First-principles data

Within r²SCAN+rVV10 with HSE06 band edges, antisite F on the O sublattice (F_O) in TeOF2 in P21 (site 2a at 0.2 0.54 0.94, in the growth that favours it most) (remark: further charges may be stable) is found to have a ΔE_f(q = +1) with the Fermi energy at the VBM of -2.32 eV and a ΔE_f(q = 0) with the Fermi energy at the VBM of 1.42 eV.
Within r²SCAN with HSE06 band edges, interstitial Cu (Cu_i) in smithsonite (ZnCO3) (in the growth that favours it most) is found to have a ΔE_f(q = +2) with the Fermi energy at the VBM of -1.19 eV and a ΔE_f(q = +1) with the Fermi energy at the VBM of 0.07 eV.
Al on Ti's site in Ti3W(PO4)6 in R3 (site 3a at 0 0 0, in the growth that favours it most) was studied in r²SCAN with HSE06 band edges (remark: further charges may be stable), where its ΔE_f(q = 0) with the Fermi energy at the VBM equals 1.53 eV.
P replacing S (P_S) in PbFCl-type NdSF (in the growth that favours it most) was studied in r²SCAN with HSE06 band edges, where its ΔE_f(q = +2) with the Fermi energy at the VBM equals -0.33 eV.
Within r²SCAN+rVV10 with HSE06 band edges, an Al vacancy (V_Al) in ordered AlSb0.75As0.25 in P-43m (in the growth that favours it most) is found to have a ΔE_f(q = +1) with the Fermi energy at the VBM of 2.62 eV, a ΔE_f(q = -1) with the Fermi energy at the VBM of 3.00 eV, a ΔE_f(q = -2) with the Fermi energy at the VBM of 3.82 eV and a ΔE_f(q = -3) with the Fermi energy at the VBM of 5.08 eV.
Within r²SCAN with HSE06 band edges, Nb replacing Zr (Nb_Zr) in ordered Hf0.25Zr0.75O2 in P1 (site 1a at 0.53 1.0 0.5, in the growth that favours it most) is found to have a ΔE_f(q = +1) with the Fermi energy at the VBM of -3.46 eV, a ΔE_f(q = 0) with the Fermi energy at the VBM of 0.50 eV and a ΔE_f(q = -1) with the Fermi energy at the VBM of 4.89 eV.
Li on Rb's site in Rb2Li2SiO4 in P-1 (site 2i at 0.29 0.73 0.02, in the growth that favours it most) was studied in r²SCAN with HSE06 band edges, where its ΔE_f(q = +1) with the Fermi energy at the VBM equals -0.28 eV and its ΔE_f(q = 0) with the Fermi energy at the VBM equals 0.83 eV.
Within r²SCAN+rVV10 with HSE06 band edges, F on O's site in ZrOTe in P4/nmm (in the growth that favours it most) (remark: further charges may be stable) is found to have a ΔE_f(q = +1) with the Fermi energy at the VBM of -0.18 eV.
Cl replacing O (Cl_O) in ordered Mg0.2Zn0.8O in P3m1 (site 1b at 1/3 2/3 0.82, in the growth that favours it most) was studied in r²SCAN with HSE06 band edges (remark: further charges may be stable), where its ΔE_f(q = 0) with the Fermi energy at the VBM equals 0.91 eV.
Antisite U on the Tm sublattice (U_Tm) in Tm6UO12 in R-3 (in the growth that favours it most) was studied in r²SCAN with HSE06 band edges (remark: further charges may be stable), where its ΔE_f(q = +1) with the Fermi energy at the VBM equals -3.55 eV.
Gd replacing Cu (Gd_Cu) in CuScHfS4 in Imma (in the growth that favours it most) was studied in r²SCAN with HSE06 band edges (remark: further charges may be stable), where its ΔE_f(q = +2) with the Fermi energy at the VBM equals -0.98 eV, its ΔE_f(q = +1) with the Fermi energy at the VBM equals -0.11 eV and its ΔE_f(q = 0) with the Fermi energy at the VBM equals 0.79 eV.
Within r²SCAN with HSE06 band edges, Mn on Ga's site in Ga2SiS in I-42d (in the growth that favours it most) (remark: further charges may be stable) is found to have a ΔE_f(q = 0) with the Fermi energy at the VBM of 1.28 eV.
Mn replacing Ge (Mn_Ge) in CdGeN2 in I-42d (in equilibrium with the phases into which the crystal would decompose) was studied in r²SCAN with HSE06 band edges, where its ΔE_f(q = +3) with the Fermi energy at the VBM equals -0.62 eV, its ΔE_f(q = +2) with the Fermi energy at the VBM equals -0.64 eV and its ΔE_f(q = +1) with the Fermi energy at the VBM equals -0.14 eV.
Al on Ti's site in La2MgTiO6 in P21/c (in the growth that favours it most) was studied in r²SCAN with HSE06 band edges, where its ΔE_f(q = 0) with the Fermi energy at the VBM equals 1.41 eV.
Antisite Nb on the Li sublattice (Nb_Li) in Li3NbO4 in P2/c (site 2e at 0 0.09 0.25, in the growth that favours it most) was studied in r²SCAN with HSE06 band edges (remark: further charges may be stable), where its ΔE_f(q = -2) with the Fermi energy at the VBM equals 11.49 eV.
Within r²SCAN with HSE06 band edges, antisite Br on the F sublattice (Br_F) in La2NBr2F in Ibam (in the growth that favours it most) is found to have a ΔE_f(q = 0) with the Fermi energy at the VBM of 1.48 eV.